free-standing HfO2 slab (parent phase: polar orthorhombic Pca21, orientation: (100), cation layers: 7), bulk P ∥ c, clean slab | one-shot HSE06 on r2SCAN+rVV10 orbitals and geometries (remark: this method missed its lab check; the k-mesh can miss a band edge) | ionisation energy (from the bulk band edge, mean of both faces): 8.80 eV
low-cristobalite SiO2 (101) facet terminated by single silanols at 4.9/nm², C atom (in a molecule with no bond to the surface; bonded to H and 2 N; C-N 1.32 to 1.36 Å) of intact adsorbed 1,2,4-triazole, areal coverage of 0.61 per square nanometer | r2SCAN on r2SCAN+rVV10 geometries | Bader charge of C (ground state): 1.06 e | Bader charge of C (with the core hole, counting its charge): -0.20 e | adsorbate's gain of Bader electrons with the core hole (which overstates the charge transfer): 0.10
polar orthorhombic (Pca21) HfO2 with Co on 9.38% of the cation sites and compensating vacancies on 4.69% of the O sites, stress-free, one quasi-random Hf29Co3O61 cell | HSE06 on r2SCAN+rVV10 geometries (remark: not checked against measurements) | calculated band gap (counting any defect levels): 3.76 eV
short-circuited Au/o-Hf0.5Zr0.5O2/Au heterostructure (polar Pca2_1 phase, all layers (111)-oriented), tFE = 6 cation layers, ordered alloy, Au (FCC) strained to match the FE, single domain, abrupt metal/FE interfaces, P = 0 for cubic fluorite | TASK on r2SCAN+rVV10 geometries (remark: not checked against measurements; the electrode is strained by up to 7.2%; an electrode reconstructed) | out-of-plane electric field in the film (negative if it opposes the polarization): -3.0 MV/cm
CCC on the mixed aluminum/cobalt-terminated CoAl (110) surface | RPBE//rev-vdW-DF2 (remark: the same calculation in rev-vdW-DF2 missed its lab check; the program warned about an electronic state) | formation energy (against CH4(g) and H2(g)): 5.87 eV
amorphous In-Zn mixed oxide with a molar In-to-Zn ratio of 1:3, O atom (of a hydroxyl; neighbours Zn at 1.98 Å (which has 4 O), Zn at 2.05 Å (4 O), Zn at 2.21 Å (4 O); H at 0.969 Å; 0.97 Å from the defect) at interstitial H (charge +1; as a hydroxyl; nearest metals Zn at 2.4 Å, Zn at 2.4 Å, Zn at 2.5 Å, Zn at 2.9 Å and Zn at 2.9 Å), 1 eV smearing, energy calibration from the experimental ZnO peak position | r2SCAN with a full core hole (remark: such values missed their lab check; a learned potential made the glass) | onset of the O K-edge absorption (where the cross-section reaches 0.25 Mb): 533.44 eV | centroid of the O K-edge absorption (over 528 to 548 eV): 539.18 eV | peak energy of the O K-edge absorption (1st of 2 peaks): 536.0 eV | peak energy of the O K-edge absorption (2nd of 2 peaks): 539.7 eV
zinc-blende BP [F-43m], Ge on P's site, charge -1, no free-carrier scattering, 1e20 defects/cm³ | r2SCAN + T-matrix and Boltzmann transport (remark: this method missed its lab check on dopants that give free carriers) | mean phonon-defect scattering rate (1.5 THz): 0.072 ns⁻¹ | mean phonon-defect scattering rate (2 THz): 0.25 ns⁻¹ | mean phonon-defect scattering rate (3 THz): 1.8 ns⁻¹ | mean phonon-defect scattering rate (4 THz): 11 ns⁻¹ | mean phonon-defect scattering rate (6 THz): 230 ns⁻¹ | mean phonon-defect scattering rate (8 THz): 91 ns⁻¹
hafnium zirconate [Pc, #7], Va_{O}–Al_{Zr}, polar orthorhombic phase, Hf and Zr in alternate (001) planes, charge -1, on the O site with 2 Hf at 2.12 to 2.24 Å and 2 Zr at 2.15 to 2.26 Å, atom: O with 1 Al at 1.94 Å, 2 Hf at 2.05 to 2.24 Å and 1 Zr at 2.59 Å, 1.9 Å from the defect | PBEsol ΔSCF on r2SCAN geometries (remark: such values missed their lab check) | core-level O 1s binding-energy shift (relative to the same site in the perfect crystal): -0.51 eV | core-level O 1s binding-energy shift (relative to the mean over O's sites in the perfect crystal): -0.29 eV
a Si dangling bond (backed by two Ge and one O) near the interface of HfO2/SiO2 on Si0.75Ge0.25(001) strained to Si, 0.4 Å into the Si0.75Ge0.25 from interface 4, the lower (001) face of Si0.75Ge0.25 against SiO2, total charge 0, reaction: Si-H + H′2 → Si-H′ + HH′ | RPBE (remark: one path at one site in one model; the same calculation in HSE06 missed its lab check) | energy of the transition state relative to the neutral passivated site alone and H2 in the gas: 2.42 eV | energy of the final state relative to the neutral passivated site alone and H2 in the gas: 0.10 eV
In-Ga-Zn oxide (amorphous, 2:1:3 metal atomic ratio), Zn atom (bonded to 4 O; 2.92 Å from the defect) at interstitial H (charge +1; as a hydroxyl; nearest metals Zn at 2.3 Å, Zn at 2.3 Å, Zn at 2.7 Å, Zn at 2.7 Å and Ga at 2.8 Å) | LAK on r2SCAN geometries (remark: such values missed their lab check; a learned potential made the glass) | quadrupole coupling C_Q of ⁶⁷Zn: -17.9 MHz
gas-phase dissociation CoCp(CO)(NH3)⁻ (in loosely held pieces) → Co(CO)(NH3) + Cp⁻ | ωB97M-V//ωB97X-D3(BJ) (remark: not checked against measurements; the double hybrid and the other functionals disagree; spin-contaminated) | dissociation energy at 0 K: 1.60 eV
columbium [Im-3m, #229], freestanding 1.41-nm-thick (110)-oriented thin film, 6 ML, T = 300 K, I ∥ [001] | PBEsol + non-self-consistent spin-orbit coupling on rescaled r2SCAN geometries (remark: not checked against measurements) | ballistic conductance per width (Fermi level shifted by -0.2 eV): 33.9 G₀/nm | ballistic conductance per width (Fermi level shifted by -0.1 eV): 32.4 G₀/nm | ballistic conductance per width (Fermi level shifted by +0.1 eV): 28.5 G₀/nm | ballistic conductance per width (Fermi level shifted by +0.2 eV): 26.1 G₀/nm
interstitial H in amorphous Ga-Zn-O with an Ga/Zn atomic ratio of 1/5, mean value over samples | DFT-HSE06 (remark: a learned potential made the glass; the activation energy is too high, to judge by measurements) | long-range migration barrier from the deepest site (charge +1): 1.29 eV
bismuth cluster containing 5 atoms, supported on molybdenum(110), energetically preferred flat adsorption geometry | r2SCAN+rVV10 | shortest Bi-Bi distance within the cluster: 3.24 Å | shortest distance to a surface Mo atom: 2.74 Å | net Bader charge on the cluster: -0.87 e | net Hirshfeld spin moment on the cluster: 0.0 μB | adhesion energy against the free cluster frozen in this shape (positive if bound): 16.42 eV
free-standing Hf0.5Zr0.5O2 slab (parent phase: tetragonal P42/nmc, orientation: (101), cation layers: 6), indexed on a 3.6 × 3.6 × 5.2 Å cell, Hf and Zr in alternate planes, bare, doped with 1 Ge for Hf per 45 Å² cell, dopants in the second cation layer | one-shot HSE06 on r2SCAN+rVV10 orbitals and geometries (remark: not checked against measurements) | solution energy (taking up rutile GeO2 and giving off monoclinic HfO2): 0.062 eV per Ge
perovskite SrTiO3 with 4 Y for Sr and 4 Al for Ti in 8 formula units, one quasi-random cell, stress-free, space group P1, pseudocubic axes a ≤ b ≤ c | DFT-PBEsol (remark: not checked against measurements; omits the quantum motion that keeps real SrTiO3 non-polar; includes local shifts around the defects) | mean polar displacement of Ti along a: 0.007 Å | mean polar displacement of Ti along b: 0.005 Å | mean polar displacement of Ti along c: 0.015 Å
near-interfacial V_O in an amorphous ZrO2/SiO2 bilayer, both layers amorphous, a-ZrO2 side, 2.7 Å from interface 1, site with 3 Zr nearest neighbors | DFT-HSE06 (remark: one site in one model; the glass itself may hold the carrier; includes a wider rearrangement of the stack; not converged with the cell's size; a lower structure may be missing; this method missed its lab check; includes rebonding) | vertical level above valence band of amorphous ZrO2 (charge +2 to +1): 5.12 eV | relaxation energy after the vertical transition (charge +2 to +1): 0.70 eV | vertical level above valence band of amorphous ZrO2 (charge +1 to +2): 3.12 eV | relaxation energy after the vertical transition (charge +1 to +2): 1.30 eV | mass-weighted displacement ΔQ between the charge states (+2/+1): 8.5 amu^½ Å
Ge–N bond cleavage in Ge(OH)3-NHGe(OH)3 (a cluster model of an oxidized germanium nitride surface) by OH⁻ in aqueous solution, 3 additional explicit water molecules, 1 M etchant, associative mechanism | ωB97M-V/SMD//B3LYP-D4 (remark: this method missed its lab check) | gas-phase electronic part of the Gibbs energy barrier at 25 °C: 50.4 kJ/mol | continuum solvation part of the Gibbs energy barrier at 25 °C: -8.2 kJ/mol | zero-point part of the Gibbs energy barrier at 25 °C: -14.0 kJ/mol | thermal enthalpy part of the Gibbs energy barrier at 25 °C: -1.6 kJ/mol | entropic (-TΔS) part of the Gibbs energy barrier at 25 °C: 2.1 kJ/mol
a free-standing (001) film of 6 cation layers cut from β (C2/m) Ga2O3, indexed on a 12.2 × 3.0 × 5.8 Å cell, 2×1 cell, with 5 H2O taken up on each face per 37 Å² cell | one-shot HSE06 on r2SCAN+rVV10 orbitals and geometries (remark: not checked against measurements; some molecules are loosely bound and turn easily; sensitive to the arrangement of H; the k-mesh can miss a band edge) | ionisation energy (mean of both faces): 9.10 eV | electron affinity (mean of both faces): 4.67 eV | calculated band gap (counting any surface states): 4.43 eV
unimolecular decomposition SiH3(NSi2H6)⁻ → NSi2H6 + SiH3⁻ in vacuum | ωB97M-V//ωB97X-D3(BJ) (remark: not checked against measurements; the ion is at best metastable) | dissociation energy at 0 K: 2.50 eV
unpassivated clean AlN(11-20) surface, reaction Si (adatom) + Al (top layer) → Si (top layer) + Al (adatom) (incorporation of an adatom), 1.07 nm² supercell | r2SCAN+rVV10 | Bader charge of the Si atom (as an adatom): 0.03 e
4H-carborundum, H_{i}–B_{Si}, 4H polytype, charge -1, spin 1/2, on the hexagonal site of Si, about C3v symmetry, nucleus: Si with 4 C at 1.88 to 1.91 Å, 3.09 Å from the atom with the most spin, mean of 6 alike | r2SCAN on HSE06 geometries | net spin on the atom (in its Voronoi cell): 0.019 electrons
Al3Sc, open step along [11-2] on the (111) surface, L12 structure, unreconstructed, one layer high, from the vicinal (243) surface with terraces 8.6 Å wide, lowest-energy edge termination in PBEsol at midway chemical potentials, whose least coordinated atom is Sc with 6 neighbours, with 0.33 more Sc atoms per period than the crystal and its terraces would have, mean over the Sc atoms with 9 neighbours within 3.46 Å | DFT-PBEsol | outward displacement from the bulk site (normal to the vicinal surface): -0.02 Å | mean change in its bond lengths from the bulk: -0.7 % | centre of its occupied d states (relative to the Fermi level): -1.46 eV
a free-standing (111) film of 8 cation layers cut from monoclinic (P21/c) ZrO2, with 4 × (O replaced by 2 F) on each face per 49 Å² cell | one-shot HSE06 on r2SCAN+rVV10 orbitals and geometries (remark: not checked against measurements) | surface energy (mean of both faces, relative to the crystal and free HF and H2O at 0 K): -0.78 J/m2 | energy relative to the bulk monoclinic (P21/c) phase and free HF and H2O at 0 K: -150.8 meV per cation | energy change from the bare film (per O replaced by 2 F, taking up HF and giving off H2O, negative if favorable): -1.561 eV | change in ionisation energy from the bare film (from the bulk band edge, mean of both faces): 2.56 eV